Calculated properties

## Y7Ni2Te2 [Imm2]
DFT-r2SCAN results
lattice constant a: 3.885 Å
lattice constant b: 15.62 Å
lattice constant c: 9.657 Å
density: 5.639 g/cm³
mean distance to the nearest neighbour: 2.913 Å
mean distance from Te to its 7 nearest neighbours: 3.180 Å

## GaAl₅P₆ [P31m, No. 157], point defect Si_Al (site 1 of 2), 1 of 15 replaced
DFT-r2SCAN results
lattice constant a: 6.691 Å
lattice constant c: 6.306 Å
mean distance from the doped site to its 4 nearest neighbours: 2.299 Å
change in volume per atom: -0.671 %

## Pt₃Se₄Te₂ [R3, No. 146], point defect S_Te (site 2 of 2), 1 of 8 replaced
r2SCAN+D3(BJ) results
lattice constant a: 6.613 Å
lattice constant c: 15.62 Å
mean distance from the doped site to its 3 nearest neighbours: 2.414 Å
change in volume per atom: -0.648 %

## CaPt₄Al₆ [P6̄m2, No. 187], point defect Hg_Al (5-fold site), 1 of 18 replaced
DFT-r2SCAN results
lattice constant a: 7.264 Å
lattice constant c: 4.079 Å
mean distance from the doped site to its 5 nearest neighbours: 2.735 Å
change in volume per atom: 1.415 %

## YScN2 [I41/amd]
DFT-HSE06 results
lattice constant a: 4.716 Å
lattice constant c: 9.331 Å
density: 5.182 g/cm³
mean distance to the nearest neighbour: 2.277 Å
shortest distance between two atoms: 2.250 Å

## MoOCl₃ [C2, No. 5], point defect N_O, 1 of 6 replaced
r2SCAN+rVV10 results
lattice constant a: 12.15 Å
lattice constant b: 3.936 Å
lattice constant c: 10.61 Å
mean distance from the doped site to its nearest neighbour: 1.662 Å
change in volume per atom: 0.335 %

## trigonal LiNbO₃, point defect Cu_Li, 1 of 8 replaced
DFT-r2SCAN results
lattice constant a: 5.151 Å
lattice constant c: 13.92 Å
change in volume per atom: 0.800 %

## TlNbOF₄ [C2, No. 5], point defect Ge_Nb, 1 of 4 replaced
DFT-PBEsol results
lattice constant a: 12.02 Å
lattice constant b: 3.916 Å
lattice constant c: 7.732 Å
mean distance from the doped site to its 6 nearest neighbours: 1.846 Å
change in volume per atom: -2.382 %

## CrPt₄PdP [P4/mmm, No. 123]
DFT-PBEsol results
lattice constant a: 3.892 Å
lattice constant c: 6.789 Å

## V3Ga2, (100) film, about 10 Å thick
DFT-PBEsol results
lattice constant a: 3.238 Å
lattice constant b: 6.518 Å
mean distance to the nearest neighbour: 2.485 Å
height between the outermost atoms: 9.006 Å

## In3Al5N6P2 [P3m1]
DFT-r2SCAN results
lattice constant a: 3.440 Å
lattice constant c: 22.82 Å

## V₄N₃ [I4/mmm, No. 139], point defect Ti_V (5-fold site), 1 of 20 replaced
DFT-r2SCAN results
lattice constant a: 4.072 Å
lattice constant c: 7.977 Å
mean distance from the doped site to its 5 nearest neighbours: 2.036 Å
change in volume per atom: 0.716 %